B₂BeC₂ in Pmmn / r2SCAN+rVV10 / modulus of elasticity in shear 164 GPa / elastic modulus 389 GPa
Li5MgPb3 in P3m1 / DFT (r2SCAN) / modulus of elasticity in shear 12 GPa / elastic modulus 32 GPa
BiLa₃O₆ in R3̄ / DFT (r2SCAN) / modulus of elasticity in shear 41 GPa / elastic modulus 110 GPa
Ge₄Hf₅Ta in P4/m / DFT (r2SCAN) / modulus of elasticity in shear 98 GPa / elastic modulus 242 GPa
BeCu₂SiTe₄ in I4̄2m / DFT (r2SCAN) / modulus of elasticity in shear 31 GPa / elastic modulus 80 GPa
RbSc3Se4 in P63/mmc / r2SCAN+rVV10 / modulus of elasticity in shear 34 GPa / elastic modulus 86 GPa
AsHfSe in Immm / r2SCAN+rVV10 / modulus of elasticity in shear 76 GPa / elastic modulus 184 GPa
γ-potassium carbonate / r2SCAN+rVV10 / modulus of elasticity in shear 16 GPa / elastic modulus 41 GPa
Zr2TiC3 in P-3m1 / DFT (r2SCAN) / modulus of elasticity in shear 172 GPa / elastic modulus 416 GPa
GeSc₄Se₃ in I4/mmm / r2SCAN+rVV10 / modulus of elasticity in shear 57 GPa / elastic modulus 141 GPa
Ba3Al2Si3 in Cmcm / DFT (r2SCAN) / modulus of elasticity in shear 24 GPa / elastic modulus 58 GPa
Al₁₆Hf₆Rh₇ in Fm3̄m / DFT (PBEsol) / modulus of elasticity in shear 74 GPa / elastic modulus 192 GPa
N₂O₅Zr₄ in I4cm / DFT (r2SCAN) / modulus of elasticity in shear 115 GPa / elastic modulus 296 GPa
Sc4Au3Al in R-3m / r2SCAN+rVV10 / modulus of elasticity in shear 36 GPa / elastic modulus 98 GPa
YCuSi in P63/mmc / DFT (PBEsol) / modulus of elasticity in shear 62 GPa / elastic modulus 156 GPa
Al₂Ir₃Ti₃ in R3m / DFT (r2SCAN) / modulus of elasticity in shear 117 GPa / elastic modulus 296 GPa